[optB88-vdW] intermetallic MgNbIrZn in F-43m: formation energy from the elements = -0.39 eV atom⁻¹
[r2SCAN] Ti2GeSi3 in C2: electronic density of states near the Fermi level (within about 0.2 eV) = 0.349 states/eV per atom, direction-averaged Drude plasma frequency = 5.240 eV, orientation-averaged ρλ product = 12.45 10⁻¹⁶ Ω m²
[r2SCAN] marcasite FeTe2 in Pnnm: longest Te–neighbour distance in the first coordination sphere = 2.565 Å
[r2SCAN] In2PAs in P3m1, (0001) plane strained biaxially by +1.2%: cell parameter a = 4.290 Å, lattice parameter c = 13.84 Å, theoretical density = 5.051 g cm⁻³, nearest-neighbor distance averaged over all atoms = 2.599 Å, shortest P–X distance (X in the first shell) = 2.570 Å, longest P–neighbour distance in the first coordination sphere = 2.603 Å
[SG4] V2CO in I41/amd: volume = 9.0 Å3/atom
[r2SCAN] BaSeBr in Immm, ε_[010] = -1.5%, uniaxial: longest Se–neighbour distance in the first coordination sphere = 2.404 Å, mean ε_trans = 0.448 %
[PBEsol] BaAu4Sb in F-43m: minimum optical phonon frequency ω_min at the Γ point (imaginary modes negative) = 40.96 cm-1
[PET-OMAD-S (machine-learned potential)] ZnPbSn2P3Sb in P1, -1% biaxial strain in the (100) plane: volume = 26.5 Å3/atom
[PBEsol] TiPdPb in F-43m: volume = 20.1 Å3/atom
[HSE06+D3(BJ)] InGaS2 (indium gallium sulfide) in R3m, uniaxially strained by +1% along [0001], zero transverse strain: calculated VBM–CBM gap = 2.01 eV
[r2SCAN] full-Heusler Sr2AuBi, with the lattice vectors of Sr2AuSb: nearest-neighbor distance averaged over all atoms = 3.416 Å, mean Bi-site bond distance (CN = 8) = 3.416 Å
[r2SCAN] ZrNiGe (zirconium nickel germanide) in P63mc: formation energy from the elements = -0.83 eV atom⁻¹